1. Cs1 I6 K5 (C2/m): r2SCAN+rVV10 Cs 5p PDOS per atom integrated over occupied states 6.0, VBM-referenced center of mass of the occupied Cs 5p partial DOS -6.81 eV, K 3p PDOS per atom integrated over occupied states 6.0, VBM-referenced center of mass of the occupied K 3p partial DOS -12.32 eV, I 5p PDOS per atom integrated over occupied states 5.7, VBM-referenced center of mass of the occupied I 5p partial DOS -0.55 eV
2. La3 Mg7 Pd4 (C2/m): r2SCAN average volume of lanthanum atoms by Bader partitioning 25.2 Å^3, average volume of magnesium atoms by Bader partitioning 10.7 Å^3, average volume of palladium atoms by Bader partitioning 41.9 Å^3
3. Ca2Cu4AlGe3 (P-4m2): r2SCAN plasma frequency 5.59 eV, root-mean-square Fermi velocity 7.60 ×10⁵ m/s, ρ0λ product 12.2 ×10⁻¹⁶ Ω m², minimum plasma frequency 5.26 eV, highest plasma frequency ωp in any direction 5.75 eV, ρ × λ (best axis) 11.1 ×10⁻¹⁶ Ω m²
4. Fe1 Ga3 Ge2 Y3 (P-62m): r2SCAN resistivity × MFP, worst axis 384 ×10⁻¹⁶ Ω m²